| compound | space group | system | functional | remark | result |
|---|---|---|---|---|---|
| TaBaSe₃ | P6₃/mmc | relaxed using the r2SCAN functional | DFT (PBEsol) | without dispersion, so weakly bound layers or chains may lie too far apart | ⟨vF⟩ 4.47 ×10⁵ m/s |
| otherwise H-terminated Si(001)-2×1 | - | band of the rock of SiH3 bonded to Ge (2 modes per cell) at the reacting site after the step Si2H6(g) → SiH3* + SiH3* (at the two atoms of one dimer (bare Si and bare Ge)), cell area 2.4 nm² | DFT (PBEsol) | the product may have lower forms | mean harmonic wavenumber weighted by IR intensity 475 cm-1 |